Simulation summary

When Sc4Y2O9 in R3 is calculated with PBEsol, the formation energy is -3.55 eV per atom. When HfWO5 in Pmma is calculated with PBEsol, the formation energy is -2.72 eV per atom. We ran PBEsol on YScTi2O7 in C2 and found that its formation energy is -3.41 eV per atom. When BaSrZrNbO6 in F-43m is calculated with MACE-MPA-0 (machine-learned potential), the formation energy is -3.12 eV per atom. When CrFeBSb in Pmn21 is calculated with PET-OMat-S (machine-learned potential), the formation energy is 0.26 eV per atom. We ran SevenNet-l3i5 (machine-learned potential) on BaTaO3 in P63/mmc and found that its formation energy is -2.78 eV per atom. We ran PBE on bismuth tantalate in Cmmm and found that its formation energy is -2.03 eV per atom. We ran PBE on ZrWS4 in P-6m2 (remark: doubtful: it includes the strain energy of another functional's geometry) and found that its formation energy is -1.03 eV per atom. When LuScSi2O7 in C2 is calculated with PBEsol, the formation energy is -3.26 eV per atom. We ran PBEsol on ordered In0.75Ga0.25H3 in R-3m and found that its formation energy is 0.27 eV per atom. We ran rev-vdW-DF2 on Ga4TeSe2S in P3m1 (P3m1 order with 12% unlike pairs) (remark: doubtful: it includes the strain energy of another functional's geometry) and found that its formation energy is -0.50 eV per atom. When SiIn in P63mc is calculated with r²SCAN+D3(BJ) (remark: doubtful: it includes the strain energy of another functional's geometry), the formation energy is 0.47 eV per atom.